amorphous oxide with a metal composition of In:Ga:Zn = 3:2:1, Zn atom (bonded to 4 O; 3.69 Å from the defect) at an O vacancy (charge +2; the missing O was bonded to 1 In and 2 Ga; nearest metals Ga at 1.9 Å, Ga at 2.1 Å, In at 2.1 Å, In at 3.3 Å and Ga at 3.5 Å) | DFT-r2SCAN (remark: such values missed their lab check; a learned potential made the glass; includes a lasting rearrangement of the glass) | C_Q (e²qQ/h) of ⁶⁷Zn 28.3 MHz | EFG asymmetry parameter η 0.51
amorphous oxide with a metal composition of In:Ga:Zn = 2:1:2, Zn atom (bonded to 5 O; to 4 O without the defect; 3.91 Å from the defect) at interstitial H (charge +1; as a hydroxyl; nearest metals Zn at 2.3 Å, Ga at 2.5 Å, Zn at 2.5 Å, In at 2.7 Å and Ga at 2.9 Å) | HSE06 on r2SCAN geometries (remark: such values missed their lab check; a learned potential made the glass; the sign means little, as η is near 1) | C_Q (e²qQ/h) of ⁶⁷Zn 14.0 MHz
amorphous oxide with a metal composition of In:Ga:Zn = 1:3:6, Zn atom (bonded to 4 O; 2.81 Å from the defect) at an O vacancy holding two H (charge 0; as two H on metals; the missing O was bonded to 1 Ga and 3 Zn; nearest metals Ga at 1.6 Å, Zn at 2.1 Å, Zn at 2.2 Å, Zn at 2.7 Å and Zn at 3.4 Å) | HSE06 on r2SCAN geometries (remark: such values missed their lab check; a learned potential made the glass) | C_Q (e²qQ/h) of ⁶⁷Zn 10.9 MHz
amorphous oxide with a metal composition of In:Ga:Zn = 5:1:3, Zn atom (bonded to 4 O and 1 H; to 4 O without the defect; 1.94 Å from the defect) at interstitial H (charge -1; as H on metal; nearest metals Zn at 1.7 Å, Zn at 1.9 Å, In at 2.3 Å, Ga at 2.4 Å and Zn at 3.1 Å) | HSE06 on r2SCAN geometries (remark: such values missed their lab check; a learned potential made the glass; usually not the lowest form at this charge) | C_Q (e²qQ/h) of ⁶⁷Zn 21.2 MHz
amorphous Ga-Zn oxide (Ga:Zn = 1:5), Zn atom (neighbours O at 1.94, 1.95 and 2.01 Å; H at 1.61 Å; nearest metal Zn at 2.93 Å; 1.61 Å from the defect) at interstitial H (charge -1; as H on metal; nearest metals Zn at 1.6 Å, Ga at 1.7 Å, Ga at 3.1 Å, Zn at 3.2 Å and Zn at 3.4 Å) | HSE06 on r2SCAN geometries (remark: such values missed their lab check; a learned potential made the glass; usually not the lowest form at this charge) | C_Q (e²qQ/h) of ⁶⁷Zn -10.4 MHz | EFG asymmetry parameter η 0.25
amorphous In-Zn oxide (In:Zn = 1:2), Zn atom (bonded to 4 O; 3.36 Å from the defect) at an O vacancy (charge 0; the missing O was bonded to 2 In and 1 Zn; nearest metals In at 1.6 Å, Zn at 1.6 Å, In at 2.1 Å, Zn at 2.9 Å and Zn at 3.2 Å) | LAK on r2SCAN geometries (remark: such values missed their lab check; a learned potential made the glass) | C_Q (e²qQ/h) of ⁶⁷Zn 20.7 MHz
amorphous In-Zn oxide (In:Zn = 1:1), Zn atom (bonded to 4 O; 3.70 Å from the defect) at an O vacancy (charge 0; the missing O was bonded to 2 In and 2 Zn; nearest metals Zn at 1.7 Å, In at 1.8 Å, In at 2.1 Å, Zn at 2.3 Å and Zn at 3.0 Å) | DFT-r2SCAN (remark: such values missed their lab check; a learned potential made the glass) | C_Q (e²qQ/h) of ⁶⁷Zn 23.5 MHz | EFG asymmetry parameter η 0.53
amorphous In-Zn mixed oxide with a molar In-to-Zn ratio of 1:5, Zn atom (bonded to 4 O; 3.80 Å from the defect) at an O vacancy holding two H (charge 0; as two H on metals; the missing O was bonded to 4 Zn; nearest metals Zn at 1.7 Å, Zn at 2.0 Å, Zn at 2.1 Å, Zn at 2.6 Å and In at 3.1 Å) | LAK on r2SCAN geometries (remark: such values missed their lab check; a learned potential made the glass) | C_Q (e²qQ/h) of ⁶⁷Zn 32.9 MHz
amorphous Ga-Zn oxide (Ga:Zn = 1:1), Zn atom (bonded to 4 O; 2.90 Å from the defect) (the lower in coupling of 2 such) at interstitial H (charge -1; as H on metal; nearest metals Zn at 1.6 Å, Zn at 1.8 Å, Ga at 2.8 Å, Zn at 2.9 Å and Zn at 2.9 Å) | DFT-r2SCAN (remark: such values missed their lab check; a learned potential made the glass; usually not the lowest form at this charge) | C_Q (e²qQ/h) of ⁶⁷Zn -17.9 MHz | EFG asymmetry parameter η 0.76
amorphous In-Zn mixed oxide with a molar In-to-Zn ratio of 1:3, Zn atom (bonded to 4 O at 1.88 to 2.02 Å), non-defective cell, melt-quench realization 6 | LAK on r2SCAN geometries (remark: such values missed their lab check; a learned potential made the glass) | C_Q (e²qQ/h) of ⁶⁷Zn 26.4 MHz
amorphous oxide with a metal composition of In:Ga:Zn = 5:1:6, Zn atom (bonded to 5 O; 2.65 Å from the defect) at an O vacancy holding two H (charge +2; as one H on metal and a hydroxyl; the missing O was bonded to 4 Zn; nearest metals Zn at 1.9 Å, Zn at 1.9 Å, Zn at 2.0 Å, Zn at 2.0 Å and Ga at 3.6 Å) | LAK on r2SCAN geometries (remark: such values missed their lab check; a learned potential made the glass) | C_Q (e²qQ/h) of ⁶⁷Zn 15.4 MHz
amorphous Ga-Zn mixed oxide with a molar Ga-to-Zn ratio of 2:1, Zn atom (bonded to 4 O; 3.50 Å from the defect) at interstitial H (charge -1; as a hydroxyl; nearest metals Ga at 2.5 Å, Zn at 2.6 Å, Ga at 2.7 Å, Zn at 2.7 Å and Zn at 2.9 Å) | LAK on r2SCAN geometries (remark: such values missed their lab check; a learned potential made the glass; metals trap two of the electrons; includes a lasting rearrangement of the glass) | C_Q (e²qQ/h) of ⁶⁷Zn 10.9 MHz
amorphous Ga-Zn mixed oxide with a molar Ga-to-Zn ratio of 1:2, Zn atom (bonded to 3 O; to 4 O without the defect; 2.18 Å from the defect) at an O vacancy (charge 0; the missing O was bonded to 1 Ga and 3 Zn; nearest metals Zn at 1.5 Å, Ga at 1.7 Å, Zn at 2.2 Å, Zn at 2.2 Å and Zn at 3.3 Å) | DFT-r2SCAN (remark: such values missed their lab check; a learned potential made the glass) | C_Q (e²qQ/h) of ⁶⁷Zn 28.8 MHz | EFG asymmetry parameter η 0.48
amorphous oxide with a metal composition of In:Ga:Zn = 1:4:1, Zn atom (bonded to 4 O; 3.80 Å from the defect) at interstitial H (charge +1; as a hydroxyl; nearest metals Ga at 2.4 Å, Ga at 2.6 Å, In at 2.6 Å, Zn at 2.8 Å and In at 3.3 Å) | DFT-r2SCAN (remark: such values missed their lab check; a learned potential made the glass; includes a lasting rearrangement of the glass) | C_Q (e²qQ/h) of ⁶⁷Zn -20.5 MHz | EFG asymmetry parameter η 0.66
amorphous oxide with a metal composition of In:Ga:Zn = 2:1:3, Zn atom (bonded to 4 O; 3.67 Å from the defect) at an O vacancy holding one H (charge -1; as H on metal; the missing O was bonded to 3 In and 1 Zn; nearest metals In at 2.0 Å, In at 2.1 Å, Zn at 2.4 Å, Zn at 3.2 Å and Zn at 3.2 Å) | DFT-r2SCAN (remark: such values missed their lab check; a learned potential made the glass; it may ionize in a larger cell; metals trap two of the electrons, and in HSE06 such forms are almost never as stable as charge +1; includes a lasting rearrangement of the glass) | C_Q (e²qQ/h) of ⁶⁷Zn -21.9 MHz | EFG asymmetry parameter η 0.03
InGaZnO<sub>4</sub> (amorphous, quench rate = 3 K/ps), Zn atom (bonded to 4 O; 3.84 Å from the defect) at an O vacancy with one H 2.2 Å away (charge -1; as H on metal; the missing O was bonded to 2 Ga and 1 Zn; the metals nearest to the vacant site are Ga at 1.6 Å, Ga at 1.6 Å, Zn at 2.1 Å, Ga at 3.2 Å and Zn at 3.4 Å) | DFT-r2SCAN (remark: such values missed their lab check; a learned potential made the glass; metals trap two of the electrons, and in HSE06 such forms are almost never as stable as charge +1) | C_Q (e²qQ/h) of ⁶⁷Zn -22.2 MHz | EFG asymmetry parameter η 0.12
amorphous In-Zn oxide (In:Zn = 2:1), Zn atom (bonded to 4 O; 2.95 Å from the defect) at an O vacancy holding one H (charge -1; as H on metal; the missing O was bonded to 3 In; nearest metals In at 1.9 Å, In at 2.0 Å, In at 2.7 Å, Zn at 3.0 Å and Zn at 3.1 Å) | DFT-r2SCAN (remark: such values missed their lab check; a learned potential made the glass; it may ionize in a larger cell; metals trap two of the electrons, and in HSE06 such forms are almost never as stable as charge +1) | C_Q (e²qQ/h) of ⁶⁷Zn -15.9 MHz | EFG asymmetry parameter η 0.23
amorphous oxide with a metal composition of In:Ga:Zn = 1:1:2, Zn atom (bonded to 4 O; 3.09 Å from the defect) at an O vacancy holding one H (charge +1; as H on metal; the missing O was bonded to 2 Ga and 1 Zn; nearest metals Ga at 1.8 Å, Zn at 2.2 Å, Ga at 2.9 Å, Zn at 3.1 Å and Zn at 3.2 Å) | LAK on r2SCAN geometries (remark: such values missed their lab check; a learned potential made the glass; includes a lasting rearrangement of the glass) | C_Q (e²qQ/h) of ⁶⁷Zn -16.0 MHz
amorphous In-Zn mixed oxide with a molar In-to-Zn ratio of 5:1, Zn atom (bonded to 4 O; 3.73 Å from the defect) at an O vacancy holding one H (charge -1; as H on metal; the missing O was bonded to 4 In; nearest metals In at 1.9 Å, In at 2.0 Å, In at 2.3 Å, In at 2.9 Å and Zn at 3.7 Å) | DFT-r2SCAN (remark: such values missed their lab check; a learned potential made the glass; it may ionize in a larger cell; metals trap two of the electrons, and in HSE06 such forms are almost never as stable as charge +1) | C_Q (e²qQ/h) of ⁶⁷Zn -18.7 MHz | EFG asymmetry parameter η 0.41
amorphous oxide with a metal composition of In:Ga:Zn = 1:1:4, Zn atom (bonded to 4 O at 1.93 to 1.97 Å), non-defective cell, melt-quench realization 6 | r2SCAN with semicore states (remark: such values missed their lab check; a learned potential made the glass) | C_Q (e²qQ/h) of ⁶⁷Zn 7.3 MHz
amorphous oxide with a metal composition of In:Ga:Zn = 2:3:1, Zn atom (bonded to 4 O; 2.65 Å from the defect) at interstitial H (charge -1; as a hydroxyl; nearest metals Zn at 2.3 Å, Zn at 2.4 Å, Ga at 2.5 Å, Ga at 2.6 Å and Zn at 2.7 Å) | DFT-r2SCAN (remark: such values missed their lab check; a learned potential made the glass; metals trap two of the electrons, and in HSE06 such forms are almost never as stable as charge +1) | C_Q (e²qQ/h) of ⁶⁷Zn -11.6 MHz | EFG asymmetry parameter η 0.81
amorphous In-Ga-Zn oxide (In:Ga:Zn = 4:1:1), Zn atom (neighbours O at 1.93, 1.98, 2.00 and 2.40 Å; H at 1.69 Å; nearest metal Ga at 2.92 Å; 1.69 Å from the defect) at interstitial H (charge -1; as H on metal; nearest metals Zn at 1.7 Å, In at 1.8 Å, Ga at 2.8 Å, In at 3.3 Å and In at 3.4 Å) | HSE06 on r2SCAN geometries (remark: such values missed their lab check; a learned potential made the glass; usually not the lowest form at this charge) | C_Q (e²qQ/h) of ⁶⁷Zn -22.1 MHz | EFG asymmetry parameter η 0.44